Computed values

orthorhombic RbBa2Nb3O10 [Cmcm]
functional: r²SCAN
calculated density: 5.34 g/cm³
E_compound − E_competing phases: -3 meV atom⁻¹
cohesive energy: 6.33 eV/atom

orthorhombic Rh5PtB2 [Pmn21]
functional: r²SCAN
calculated density: 12.51 g/cm³
E_compound − E_competing phases: 33 meV atom⁻¹
cohesive energy: 5.87 eV/atom
DOS at the Fermi level: 1.01 per eV per atom

rhombohedral NaCdCl3 [R-3m]
functional: vdW-DF3-opt2
calculated density: 3.02 g/cm³
E_compound − E_competing phases: 79 meV atom⁻¹

Li7CuGe2 [R-3m]
functional: GGA-PBE
calculated density: 2.91 g/cm³
E_compound − E_competing phases: 12 meV atom⁻¹
cohesive energy: 2.52 eV/atom
DOS at the Fermi level: 0.36 per eV per atom

monoclinic Ni2PdCl6 [P21/m]
functional: r2SCAN+rVV10
calculated density: 3.95 g/cm³
E_compound − E_competing phases: 27 meV atom⁻¹
cohesive energy: 3.42 eV/atom

rock-salt VC [Fm-3m]
functional: GGA-PBE
calculated density: 5.83 g/cm³
E_compound − E_competing phases: 86 meV atom⁻¹
cohesive energy: 7.06 eV/atom
DOS at the Fermi level: 0.57 per eV per atom
lab value: density = 5.77 g/cm³ (face-centred cubic), cohesive energy = 338 kcal/mol, or 7.33 eV per atom

cubic Li2AuAs [F-43m]
functional: r²SCAN
calculated density: 7.75 g/cm³
cohesive energy: 2.94 eV/atom
DOS at the Fermi level: 0.073 per eV per atom

monoclinic Hg4FeSe5 [Cm]
functional: r²SCAN
calculated density: 7.40 g/cm³
E_compound − E_competing phases: 50 meV atom⁻¹
cohesive energy: 2.16 eV/atom
DOS at the Fermi level: 0.04 per eV per atom

rhombohedral RhTe8 [R-3]
functional: r2SCAN+rVV10
calculated density: 6.67 g/cm³
cohesive energy: 2.85 eV/atom
DOS at the Fermi level: 0.505 per eV per atom

orthorhombic Fe3O4 [Imma]
functional: r²SCAN
calculated density: 5.26 g/cm³
E_compound − E_competing phases: -33 meV atom⁻¹
cohesive energy: 5.26 eV/atom
DOS at the Fermi level: 0.34 per eV per atom
lab value: Fe3O4 (Fd-3m): density = 5.2 g/cm³ (293 K), cohesive energy = 4.97 eV per atom

tetragonal Ba3Pb2Ta2O12 [P4/mmm]
functional: r²SCAN
calculated density: 8.08 g/cm³
E_compound − E_competing phases: 94 meV atom⁻¹
cohesive energy: 5.73 eV/atom

hexagonal Zr2Al3C4 [P63/mmc]
functional: r²SCAN
calculated density: 4.79 g/cm³
cohesive energy: 6.45 eV/atom
DOS at the Fermi level: 0.102 per eV per atom
lab value: Zr2Al3C4 (P63mc): density = 4.73 g/cm³ (ceramic)